With r²SCAN+D3(BJ), we obtain for C₂H₄Sb₄ (Cc) (at 4.5 gigapascals) (remark: without LO-TO splitting) a top zone-centre optical mode of 3038 1/cm.
With PBEsol+DMFT, we obtain for MnFe₂Sn₃ (Cmmm) a largest long-lived d-shell local moment in the paramagnetic state of 2.918 μB and a largest instantaneous d-electron local moment of 3.205 μB.